Computed values

When W9O3N13 [No. 8] is calculated with HSE06 hybrid DFT, the heat of formation is -0.60 eV atom⁻¹.

When intermetallic UNb3 [No. 129] is calculated with r2SCAN meta-GGA, the heat of formation is 0.06 eV atom⁻¹.

When the tungsten molybdenum nitride W2MoN5 [No. 8] is calculated with r2SCAN meta-GGA, the heat of formation is -0.50 eV atom⁻¹.

When AlMgPO [No. 29] is calculated with r2SCAN+rVV10, the heat of formation is -1.76 eV atom⁻¹.

When MnNiSi [P-62m] is calculated with r2SCAN meta-GGA, the heat of formation is -0.52 eV atom⁻¹.

We ran r2SCAN meta-GGA on ZrMnAu2 [P4/nmm] and found that its heat of formation is -0.49 eV atom⁻¹.

When the lithium nitride Li5N [No. 15] is calculated with r2SCAN meta-GGA, the heat of formation is -0.26 eV atom⁻¹.

When the cobalt indium gallium oxide CoInGaO4 [No. 160] is calculated with r2SCAN+U, the heat of formation is -1.84 eV atom⁻¹.